First-principles data

- amorphous Ga26S74: r²SCAN+rVV10 (remark: a learned potential made the glass; this method failed its lab check; its conductivities tend to be low) κAF at 100 K 0.165 W/mK, κAF at 150 K 0.183 W/mK, κAF at 200 K 0.191 W/mK, κAF at 250 K 0.196 W/mK, κAF at 400 K 0.202 W/mK, κAF at 500 K 0.203 W/mK
- amorphous Ge28Si20Te30Se22: r²SCAN+rVV10 (remark: a learned potential made the glass; this method failed its lab check; its conductivities tend to be low) κAF at 100 K 0.141 W/mK, κAF at 150 K 0.148 W/mK, κAF at 200 K 0.152 W/mK, κAF at 250 K 0.154 W/mK, κAF at 400 K 0.156 W/mK, κAF at 500 K 0.156 W/mK
- a-Ga17.2Sn16.5Zn3.7O62.5: r²SCAN+rVV10 (remark: a learned potential made the glass; this method failed its lab check; its conductivities tend to be low) κAF at 100 K 0.461 W/mK, κAF at 150 K 0.625 W/mK, κAF at 200 K 0.739 W/mK, κAF at 250 K 0.818 W/mK, κAF at 400 K 0.943 W/mK, κAF at 500 K 0.981 W/mK
- amorphous Ge25In20As6Se49: r²SCAN+rVV10 (remark: a learned potential made the glass; its conductivities tend to be high) Cahill-Pohl minimum thermal conductivity at 300 K 0.37 W/mK, Cahill minimum lattice thermal conductivity κ_min at high temperature 0.37 W/mK, longitudinal sound speed cL 2.93 km/s, transverse sound velocity 1.56 km/s
- amorphous Al2O3-La2O3-HfO2 (16.8 mol% La2O3 and 13.1 mol% HfO2, balance Al2O3): r²SCAN+rVV10 (remark: a learned potential made the glass; this method failed its lab check; its conductivities tend to be low) κAF at 300 K 1.02 W/mK, thermal diffusivity coefficient at 300 K 0.431 mm²/s
- a-Ta16Nb6.2Zr4.4Hf3O70.4: r²SCAN+rVV10 (remark: a learned potential made the glass) Cahill-Pohl minimum thermal conductivity at 300 K 0.82 W/mK, Cahill minimum lattice thermal conductivity κ_min at high temperature 0.88 W/mK, longitudinal sound speed cL 4.24 km/s, transverse sound velocity 2.39 km/s
- a-Sn19.1Zn10.9Zr4.1In3.4O62.5: r²SCAN+rVV10 (remark: a learned potential made the glass) clamped-ion relative permittivity 4.31, static relative permittivity 17.2
- amorphous Ge19S81: r²SCAN+D3 (remark: a learned potential made the glass) formation energy per atom (ΔEf) -0.129 eV/atom